Simulation summary

When SrHg2 in P6/mmm (relaxed using the r2SCAN functional) is calculated with LAK + Boltzmann transport with a constant mean free path (remark: the same calculation in r2SCAN missed its lab check; the lattice has imaginary phonons at 295 K in one or more functionals; a component's sign depends on the scattering that is assumed), the ordinary weak-field Hall coefficient at 295 K (negative if electron-like) (field along a) is -0.369 ×10⁻¹⁰ m³/C, the ordinary weak-field Hall coefficient at 295 K (negative if electron-like) (field along c) is 7.47 ×10⁻¹⁰ m³/C and the ordinary weak-field Hall coefficient at 295 K (negative if electron-like) (averaged over directions) is 2.24 ×10⁻¹⁰ m³/C.

We ran r2SCAN ΔSCF on r2SCAN+rVV10 geometries on an S atom (in F2S; bonded to 2 F, and to O of the surface) of reacted SF4 (split into F2OS (with O from the slab, with no bond to the surface), HF (with H from the slab, with no bond to the surface) and F (on Al)) on amorphous Al2O3 with 7.2 OH per nm² (coverage 0.90 per nm²) (remark: not checked against measurements; one small patch, and a learned potential made the glass; the surface is metastable, as it has a lower form; other products may be lower; less sure, as electrons probably drifted into a level that the hole pulls down) and found that its core-level S 2p3/2 binding-energy shift (relative to S bonded to 4 F in gaseous SF4) is -3.30 eV and its final-state (screening) part of the S 2p3/2 shift (relative to S bonded to 4 F in gaseous SF4) is -1.22 eV.

When an O atom (bonded to 2 In and 1 Ga at 2.01 to 2.23 Å) in amorphous InGaZnO4 quenched at 270 K/ps (quenched structure 6, no defects) is calculated with LAK on r2SCAN geometries (remark: such values missed their lab check; a learned potential made the glass), the quadrupole coupling C_Q of ¹⁷O is 1.43 MHz.

When an isolated slab with 6 metal-atom layers built from bulk ferroelectric Pca21 HfO2 in the (010) orientation (polar axis along [001], (1×2) surface cell, no adsorbates) is calculated with r2SCAN on r2SCAN+rVV10 geometries (remark: not checked against measurements), the surface energy (mean of both faces) is 2.08 J/m2, the energy relative to the bulk monoclinic (P21/c) phase is 631.2 meV per cation, the energy of the crystal that it was cut from relative to the bulk monoclinic (P21/c) phase is 61.7 meV per cation and the magnitude of the difference between its faces' vacuum levels is 0.00 eV.

When the gas-phase dissociative ionization e⁻ + GeMe2(OMe)2 → GeMe2(OMe) + OCH3⁺ (rearranged) + 2 e⁻ is calculated with ωB97M-V//ωB97X-D3(BJ) (remark: not checked against measurements), the thermochemical threshold energy at 0 K is 11.17 eV.

When V_{Rh}-mediated Au_{Rh} diffusion in metallic rhodium (path: the lowest for long-range travel) is calculated with r²SCAN (remark: the same calculation in PBEsol missed its lab check), the lowest principal value of the saddle's elastic dipole less the ground state's orientation average (positive if it expands the crystal) is -1.1 eV, the middle principal value of the saddle's elastic dipole less the ground state's orientation average (positive if it expands the crystal) is 3.1 eV and the highest principal value of the saddle's elastic dipole less the ground state's orientation average (positive if it expands the crystal) is 13.8 eV.

When a 3-layer stack of MoSe2 in AbA BaB AbA stacking (sites lettered from the bottom, anions in capitals) is calculated with rev-vdW-DF2 (remark: not checked against measurements), the lattice constant (fixed at the lone layer's) is 3.294 Å, the interlayer binding energy (per interface) is 22.97 meV/Å², the electrostatic potential step (vacuum above minus below) is 0.0 mV and the out-of-plane 2D polarization (positive upward) is 0.000 pC/m.

When the process CrOBr3(g) + e⁻ → CrOBr2(g) + Br⁺(g) + 2e⁻ is calculated with r2SCAN-D4//ωB97X-D3(BJ) (remark: not checked against measurements), the thermochemical threshold energy at 0 K is 14.02 eV.

When gaseous B(CH2Ph)Cl2 is calculated with PBE0-D3(BJ), the B-C distance (centre to ligand) is 1.563 Å, the B-Cl distance (centre to ligand) is 1.749 Å, the intrinsic atomic orbital charge on the central B is 0.24 e and the Bader charge on the central B is 2.02 e.

We ran HSE on an adatom of Ni on free-standing monolayer 1T-PtS2 (remark: the same atoms are lower as another defect; not checked against measurements) and found that its binding energy of the free neutral atom to the sheet (positive if bound) is 1.84 eV.

When CH(ads) on Mo(110) (simulation cell of 1.12 nm² in the surface plane) is calculated with RPBE//rev-vdW-DF2 (remark: at best metastable in rev-vdW-DF2; lies above a mixture of thinner and denser layers in rev-vdW-DF2), the mean formation energy per adsorbate (12.5 per nm², against CH4(g) and H2(g)) is 1.42 eV.

We ran r²SCAN on an O atom (neighbours Ga at 1.86 Å (which has 5 O), In at 2.10 Å (5 O), In at 2.17 Å (6 O), Ga at 2.31 Å (5 O)) in amorphous In-Ga-O with In:Ga = 1:1 (quenched structure 2, no defects) (remark: not checked against measurements; a learned potential made the glass) and found that its initial-state O 1s binding-energy shift (relative to its element's mean in the defect-free film) is 0.08 eV.

When C at the Σ9 (114)[1-10] symmetric tilt grain boundary in bcc W (interstitial occupancy, solute areal density of 4.69×10¹⁴ cm⁻²) is calculated with PBEsol + SOC + Landauer transport (remark: the same calculation in r2SCAN missed its lab check on pure metals' clean boundaries; the functionals differ widely on the added resistance; may not be converged), the specific resistance added to the clean boundary's is 0.050 fΩ m², the specific resistance is 1.64 fΩ m², the mean electron reflection probability is 57.0 % and the Landauer conductance per area is 0.3468 ×10¹⁵ S/m².

We ran a collision-limit estimate on ωB97M(2)//PBE0-D3(BJ) with Lindemann falloff on the gas-phase reaction Al(CH3)2F → Al(CH3)F + CH3 (remark: not checked against measurements) and found that its log10 of an upper bound on the rate constant in s⁻¹ (300 °C, in 100 Pa of N2) is -14.2.

When an isolated Ru adatom on Ta(110) with 25% Ga in the top layer is calculated with RPBE (remark: not checked against measurements; the added element's arrangement is assumed), the hopping diffusion barrier in the easiest direction is 1.117 eV and the barrier for exchange with a surface atom is 0.805 eV.

We ran harmonic transition-state theory on r2SCAN+rVV10//rev-vdW-DF2 on the reaction Si2H6* → 2 SiH3* on Si-terminated C54-TiSi2(111) (remark: the same calculation in rev-vdW-DF2 missed its lab check on barriers; no saddle, as the path falls straight to the products) and found that its log10 of the forward rate constant in s⁻¹ (200 °C) is 7.7, its log10 of the forward rate constant in s⁻¹ (300 °C) is 8.2, its log10 of the forward rate constant in s⁻¹ (400 °C) is 8.6, its log10 of the backward rate constant in s⁻¹ (300 °C, per site at unit coverages) is 6.0 and its log10 of the reaction probability per collision from the gas (300 °C) is -2.6.